First-principles data

ordered YSn1.5Si0.5 (C2221, no. 20) was studied in GGA-PBEsol (remark: doubtful: the cell and its end members may not have kept one structure), where its energy of mixing from YSi2 and YSn2 in the I41/amd structure equals 61.00 meV/atom.